formula	symmetry	system	theory	remark	result
ruthenium trioxide	No. 182	substitutional Cl impurity at the O site, 1 in 18	PBEsol	-	substitution energy 0.92 eV
Ra2ScPtO6	No. 225	substitutional Ir impurity at the Pt site, 1 in 4	r²SCAN	doubtful: the cells may be in different spin or electronic states, so their differences needn't come from the stated change	density of states within about 0.4 eV of the Fermi energy 0.395 states/eV per atom
zirconium trisulfide	No. 11	substitutional Fe impurity at the S site (site 1 of 3), 8.33% Fe	r²SCAN+rVV10	-	lattice parameter along the a axis 5.113 angstrom; b lattice parameter 3.662 angstrom; c lattice constant 8.997 angstrom; average distance from the dopant site to its nearest neighbor 2.240 angstrom; relative change in mean atomic volume -0.305 %
Sr3ScRhO6	No. 167	substitutional Pd impurity at the Rh site, 1 in 4	PBEsol	-	net spin magnetisation per cell 1 μ_B; largest atomic spin magnetic moment 0.522 μ_B
YRh2Ga2	No. 67	substitutional Sn impurity at the Ga site (4-fold site), 1 in 12	r²SCAN	-	density of states within about 0.4 eV of the Fermi energy 0.473 states/eV per atom
K2SiAs2	No. 72	neutral H at an interstitial site, 30-atom cell, from the pure elements	r²SCAN	-	ΔE_f 1.46 eV
FeCo2	No. 164	-	r²SCAN	-	calculated bandgap 0.00 eV
InGa4P4Sb	Imm2	-	HISS	-	calculated E_g^dir 1.053 eV
Sc4TaP3N2	No. 44	-	vdW-DF2	-	density of states within about 0.4 eV of the Fermi energy 0.280 states/eV per atom
Mg2Hf2Pt4Sb3As	No. 5	-	PET-OMAD-S (machine-learned potential)	-	average volume per atom 20.5 Å³/atom
Zr2Sn3S7Se3	No. 8	-	LDA	-	hole effective mass (harmonic mean over directions) 0.631 m_0
GeBiSbSe4	No. 6	-	r²SCAN+rVV10	-	avg. distance from Bi to its 6 NNs 2.943 angstrom; avg. distance from Sb to its 6 NNs 2.902 angstrom
BePb3S4	No. 215	-	HSE06	doubtful	calculated bandgap 0.36 eV
CaMg4Ag2	P42/mnm	neutral Mg vacancy, 28-atom cell	AM05	-	density of states within about 0.4 eV of the Fermi energy 0.423 states/eV per atom
Ba2Zn(101) slab	No. 140	13.7 Å film	HSE06	-	density of states within about 0.2 eV of the Fermi energy 1.015 states/eV per atom
Y4FeZn3	P4/mmm	Mg substituting for Zn (14-fold site), 1 in 12	r²SCAN	doubtful	substitution energy 0.42 eV